InGa3Al2N6 (C222) by r2SCAN → calculated electronic band gap 2.2 eV
Ag7Cu (Fm-3m) by PBEsol → D(E) averaged from about 0.2 eV below to about 0.2 eV above EF 0.286 states/eV per atom, Voigt–Reuss–Hill shear modulus 41.48 GPa, aggregate Young's modulus Y (VRH) 111.8 GPa, elastic stiffness constant C11 151.9 GPa, elastic stiffness constant C12 107.4 GPa, elastic stiffness constant C44 62.84 GPa